## MgInGaS4 (I-4, #82)
r²SCAN results
D_calc: 3.39 g/cm³
ΔE vs. competing phases: 28 meV/atom
cohesive energy: 3.72 eV per atom

## Nb2Sb4O15 (P21, #4)
r²SCAN results
energy of the self-trapped hole level above the valence band maximum: 2.57 eV
STH binding energy: 1.129 eV

## CoSbS (Pca21), no spin
r²SCAN+rVV10 results
formation energy: -0.38 eV per atom

## Hg2ZnSe2S (Cmc21, #36)
the study of doping limits (r²SCAN+rVV10, against HSE06's band edges) results
n-type doping limit (E_CBM − EF): -0.55 eV

## SbS2(001) slab (C2/m, #12)
HSE06, as a correction to r²SCAN+rVV10 results
ionisation energy calculated with HSE06: 5.40 eV
HSE06 electron affinity: 3.77 eV

## Ca4ZnO5 (I4)
r²SCAN+rVV10 results
energy of the self-trapped hole level above the valence band maximum: 1.82 eV
STH binding energy: 0.954 eV

## Mg5Pd6Si (Cmmm, #65)
r²SCAN results
formation energy: -0.70 eV per atom

## ordered Mg0.5Cd0.5Se (P-4m2, #115)
r²SCANh results
net magnetic moment μ: 0.00 μB per atom

## DyMg2Cu9 (P63/mmc)
r²SCAN results
mean atomic volume: 14.2 Å^3/atom

## Na2CdTe2 (Ibam, #72)
r²SCAN+rVV10 results
shear modulus: 9 GPa
elastic modulus: 24 GPa

## ZnPSeS2 (C2/m, #12), start: HSE06
G₀W₀@HSE06 with spin-orbit coupling results
calculated band gap: 3.32 eV

## MgFe(CO3)2 (R-3, #148)
r²SCAN+U (on a learned potential's structures, which DFT didn't relax again where its forces were small, with any size correction from that potential's own relaxations) results
Em (Cu_i, lowest-barrier path): 0.72 eV

## TlTaS3 (Pnma)
r²SCAN+rVV10 results
compression modulus: 40 GPa

## ordered Zr0.5Ti0.5N (R-3m, #166), single molybdenum impurity atom
r²SCAN results
Mo solution enthalpy: 0.05 eV
Mo solution enthalpy at saturation: 0.25 eV
Mo solute misfit volume ΔV: -3.6 Å³

## CrVW2O8 (Cmmm)
r²SCAN+U results
mean atomic volume: 10.8 Å^3/atom

## delta′-Ti2N, Vac_N^{×} center
r²SCAN results
net moment change per monovacancy (ΔM_vac): 0.00 μ_B